DFT results

At the r²SCAN+rVV10 level, the band of the O-H stretch of OH bonded to Al and Hf (one mode per cell) at the reacting site after the step Hf-O-H* + AlMe3 → Hf-O-AlMe2* + CH4 (earlier: HfCl4 binds at O-H and loses Cl as HCl, then H2O replaces the grafted group's Cl with OH, releasing HCl (three times)) on (101) surface of α-cristobalite SiO$_{2}$ with 4.9 Q³ silanols/nm² (1.6 nm² supercell) (remark: such values missed their lab check in r2SCAN+rVV10; the product may have lower forms) shows a harmonic frequency ω of 3859 cm-1, a Morse-estimated fundamental ν$_{01}$ of 3672 cm-1 and a harmonic wavenumber ν̃ of the deuterated analogue (D instead of H) of 2811 cm-1.
According to rev-vdW-DF2, the band of the antisymmetric Si-Cl stretch of Cl bonded to Si (mixed with the bend of GeH bonded to three Ge; 2 modes per cell) at the reacting site after the step SiH2Cl2(g) → SiHCl2* + H* (at the two atoms of one dimer (bare Ge and bare Ge)) on bare germanium (001) surface with a 2×1 reconstruction (2.6 nm² supercell) (remark: the product may have lower forms) has an intensity-weighted mean harmonic frequency of 528 cm-1.
At the PBEsol level, the band of the bend of OH bonded to two Al (mixed with the Si-O stretch of O bonded to two Al and Si; the 2nd highest in wavenumber of 3 such; one mode per cell) at the reacting site before the step O-SiMe3* + AlMe3 → O-AlMe2* + SiMe4 (earlier: SiMe3(NMe2) binds at O-H and loses NMe2 as HNMe2) on (0001)-oriented α-Al$_{2}$O$_{3}$ with a hydroxylated surface (15.3 bridging OH sites/nm²) (1.4 nm² supercell) (remark: such values missed their lab check in r2SCAN+rVV10) shows a harmonic frequency ω of 864 cm-1.
According to r²SCAN+rVV10, a loss peak (mostly the antisymmetric N-H stretch of weakly hydrogen-bonded NH2 bonded to Si) in the infrared difference spectrum (after less before, reacting groups only, field normal to the surface, 20 cm-1 line width) of the step N-H* + HfI4 → N-HfI3* + HI on β-Si$_{3}$N$_{4}$(0001) surface terminated with 6.0 NH$_{2}$ and 6.0 NH per nm² (1.5 nm² supercell) (remark: such values missed their lab check in r2SCAN+rVV10; the product may have lower forms) has a harmonic frequency ω of 3600 cm-1.
At the rev-vdW-DF2 level, the band of the twist of NH2 bonded to two Hf (mixed with the wag of NH2 bonded to two Hf; 3 modes per cell) at the reacting site before the step N-H* + HfCl4 → N-HfCl3* + HCl on aminated monoclinic HfO2(001), with 3.8 bridging NH2 and 3.8 bridging OH per nm² (1.1 nm² cell) (remark: such values missed their lab check in r2SCAN+rVV10) shows an intensity-weighted mean harmonic frequency of 668 cm-1.
At the rev-vdW-DF2 level, the band of the up-and-down vibration of H bonded to three Co (one mode per cell) at the reacting site after the step aniline → NHPh* + H* (aniline dissociates at a bond to H) on clean Co(0001) (0.8 nm² supercell) (remark: such values missed their lab check in r2SCAN+rVV10; the product may have lower forms) shows a harmonic frequency ω of 1133 cm-1.
At the PBEsol at r²SCAN's lattice level, the Ca$_{Ga}$-F$_{i}$ associate in gallium nitride (charge -1, C1 symmetry, local vibrational mode: the 2nd highest of 9, mostly of atoms other than the defect's F) (remark: may lie within the host's longitudinal optical band) shows a harmonic frequency ω of 759 cm-1.
At the r²SCAN+rVV10 level, the band of the antisymmetric Al-C stretch of CH3 bonded to Al (one mode per cell) at the reacting site after the step Si-H* + AlMe3 → Si-AlMe2* + CH4 on Si(100)-(2×1), with one H on each dimer atom (1.2 nm² cell) (remark: the product may have lower forms) shows a harmonic frequency ω of 699 cm-1 and a harmonic wavenumber ν̃ of the deuterated analogue (D instead of H) of 644 cm-1.